| Compound | System | Functional | Remark | Effective coordination number of O | Mean bond length of O [Å] |
|---|---|---|---|---|---|
| ZB Al0.75Sc0.25N with O at 6.25% of the anion sites and charge-balancing vacancies at 2.08% of the cation sites | stress-free, one quasi-random Al35Sc12N45O3 cell | r²SCAN+rVV10 | - | 2.8 | 1.837 |
| Ge-doped t-Hf0.5Zr0.5O2 (P42/nmc, 6.25% Ge on cation sites) | clamped to the polar phase's (111) plane at -3% biaxial strain, in its own lowest orientation, one quasi-random Hf15Zr15Ge2O64 cell | r²SCAN+rVV10 | the tetragonal cell is distorted, and is tetragonal only on average | 3.0 | 2.090 |
| tetragonal (P42/nmc) Hf0.5Zr0.5O2 with La on 6.25% of the cation sites and compensating vacancies on 1.56% of the O sites | stress-free, one quasi-random Hf15Zr15La2O63 cell | r²SCAN+rVV10 | the tetragonal cell is distorted, and is tetragonal only on average | 3.3 | 2.151 |
| zinc blende Zn0.67Mg0.33O with Be on 16.7% of the cation sites | stress-free, one quasi-random Zn24Mg16Be8O48 cell | r²SCAN+rVV10 | - | 3.6 | 1.885 |
| rock-salt phase of GaN containing 8.33 at.% Be (cation basis) and 8.33 at.% O (anion basis) | stress-free, one quasi-random Ga44Be4N44O4 cell | r²SCAN+rVV10 | - | 4.4 | 2.060 |
| P42/nmc tetragonal Hf0.5Zr0.5O2, Gd on 6.25% of cation sites, compensating O vacancies on 1.56% of O sites | clamped to the polar phase's (111) plane at +2% biaxial strain, in its own lowest orientation, one quasi-random Hf15Zr15Gd2O63 cell | r²SCAN+rVV10 | the tetragonal cell is distorted, and is tetragonal only on average | 3.3 | 2.145 |
| polar orthorhombic (Pca21) Hf0.5Zr0.5O2 with Si on 6.25% of the cation sites | clamped to the polar phase's (111) plane at 0% biaxial strain, in its own lowest orientation, one quasi-random Hf15Zr15Si2O64 cell | r²SCAN+rVV10 | - | 3.1 | 2.078 |
| P42/nmc tetragonal Hf0.5Zr0.5O2, Lu on 6.25% of cation sites, compensating O vacancies on 1.56% of O sites | clamped to the polar phase's (111) plane at 0% biaxial strain, in its own lowest orientation, one quasi-random Hf15Zr15Lu2O63 cell | r²SCAN+rVV10 | - | 3.4 | 2.155 |
| Hf0.5Zr0.5O2:Al (Pca2₁, 6.25% cation-site substitution, 1.56% of O sites vacant for charge balance) | (001) film at +1% biaxial strain, one quasi-random Hf15Zr15Al2O63 cell | r²SCAN+rVV10 | - | 3.2 | 2.117 |
| P42/nmc tetragonal Hf0.5Zr0.5O2, Sc on 12.5% of cation sites, compensating O vacancies on 3.12% of O sites | clamped to the polar phase's (111) plane at +2% biaxial strain, in its own lowest orientation, one quasi-random Hf14Zr14Sc4O62 cell | r²SCAN+rVV10 | the tetragonal cell is distorted, and is tetragonal only on average | 3.4 | 2.142 |
| (Sc, Ta)-codoped t-ZrO2 (P42/nmc) with dopants on 3.12% and 3.12% of cation sites, respectively | stress-free, one quasi-random Zr30ScTaO64 cell | r²SCAN+rVV10 | - | 3.3 | 2.147 |
| antipolar orthorhombic HfO2 (Pbca) with 6.25% of the cations replaced by Nb and 3.12% of the anions by N | stress-free, one quasi-random Hf30Nb2O62N2 cell | r²SCAN+rVV10 | - | 3.5 | 2.131 |
| wurtzite ZnO co-doped with Li (16.7% of cation sites) and Y (16.7% of cation sites) | stress-free, one quasi-random Zn32Li8Y8O48 cell | r²SCAN+rVV10 | - | 3.9 | 2.003 |
| (In, Nb) co-doped monoclinic HfO2 (P21/c) with 6.25% In and 6.25% Nb on the cation sites | stress-free, one quasi-random Hf28In2Nb2O64 cell | r²SCAN+rVV10 | - | 3.4 | 2.123 |
| tetragonal (P42/nmc) ZrO2 co-doped with Al on 6.25% and Ga on 6.25% of the cation sites, with compensating vacancies on 3.12% of the O sites | stress-free, one quasi-random Zr28Al2Ga2O62 cell | r²SCAN+rVV10 | the tetragonal cell is distorted, and is tetragonal only on average | 3.2 | 2.103 |
| antipolar orthorhombic (Pbca) Hf0.5Zr0.5O2 with Ce on 6.25% of the cation sites | clamped to the polar phase's (001) plane at +2% biaxial strain, in its own lowest orientation, one quasi-random Hf15Zr15Ce2O64 cell | r²SCAN+rVV10 | - | 3.4 | 2.161 |
| antipolar o-ZrO2 (Pbca) containing 3.12% La and 3.12% Gd on a cation basis plus compensating V_O on 1.56% of the O sublattice | stress-free, one quasi-random Zr30LaGdO63 cell | r²SCAN+rVV10 | - | 3.4 | 2.151 |
| lanthanum- and germanium-doped Pca2_1 ZrO2 with the two dopants on 6.25% and 3.12% of the cation sites respectively and 1.56% of the O sites vacant for charge compensation | stress-free, one quasi-random Zr29La2GeO63 cell | r²SCAN+rVV10 | - | 3.2 | 2.126 |
| orthorhombic antipolar HfO2 (space group No. 61, Pbca) containing scandium on 6.25% and tantalum on 6.25% of its cation sites | stress-free, one quasi-random Hf28Sc2Ta2O64 cell | r²SCAN+rVV10 | - | 3.4 | 2.125 |
| (La, Nb) co-doped monoclinic ZrO2 (P21/c) with 6.25% La and 6.25% Nb on the cation sites | stress-free, one quasi-random Zr28La2Nb2O64 cell | r²SCAN+rVV10 | - | 3.3 | 2.143 |
| (In, Nb)-codoped t-ZrO2 (P42/nmc) with dopants on 3.12% and 3.12% of cation sites, respectively | stress-free, one quasi-random Zr30InNbO64 cell | r²SCAN+rVV10 | - | 3.2 | 2.145 |
| Hf0.5Zr0.5O2 + 3.12 at.% Mg (cation basis), orthorhombic Pbca, antipolar, with 1.56% of O sites empty to balance the dopant charge | clamped to the polar phase's (001) plane at -1% biaxial strain, in its own lowest orientation, one quasi-random Zr16Hf15MgO63 cell | r²SCAN+rVV10 | - | 3.4 | 2.130 |
| yttrium- and scandium-doped Pca2_1 ZrO2 with the two dopants on 6.25% and 6.25% of the cation sites respectively and 3.12% of the O sites vacant for charge compensation | stress-free, one quasi-random Zr28Y2Sc2O62 cell | r²SCAN+rVV10 | a more distorted form of the stress-free polar phase is lower | 3.4 | 2.145 |
| antipolar orthorhombic (Pbca) Hf0.5Zr0.5O2 with Ga on 6.25% of the cation sites and compensating vacancies on 1.56% of the O sites | clamped to the polar phase's (001) plane at 0% biaxial strain, in its own lowest orientation, one quasi-random Hf15Zr15Ga2O63 cell | r²SCAN+rVV10 | - | 3.4 | 2.125 |